Computed values

HSE06 run on orthorhombic Cr1 O8 Sc2 Te1 (Cmmm) finished: high-frequency dielectric constant = 4.85, refractive index = 2.20, linear birefringence = 0.458, sub-bandgap reflectance = 0.141, electronic polarisability = 18.1 Å³ per formula unit
r2SCAN run on trigonal Cu1 S1 Se1 Y1 (P3m1) finished: frequency of the most intense Raman mode = 85 cm⁻¹, area % of the strongest Raman peak = 26, Raman efficiency of the strongest peak = 1500 ×10⁻⁹ per cm per sr, spectrally integrated Raman efficiency (all bands) = 5900 ×10⁻⁹ per cm per sr, orientationally averaged clamped-ion permittivity = 8.09